DFT results

crystal	case	method	remark	barrier height referenced to the adsorbed state [eV]	transition state energy with respect to the isolated reactants [eV]	reverse activation barrier Ea(rev) [eV]	overall activation energy, largest rise from any state to a later one [eV]
bare Si(001)-(2×1) surface, biaxial strain −1.5%	reaction SiHCl3(g) → SiHCl2* + Cl* (dissociative adsorption; the two halves go to the two atoms of one dimer) at whichever two nearby dimer atoms give the lowest path (bare Si and bare Si), 2.29 nm² cell	rev-vdW-DF2//r2SCAN+rVV10	r2SCAN+rVV10 missed its lab check on barriers	0.18	-0.22	2.05	0.18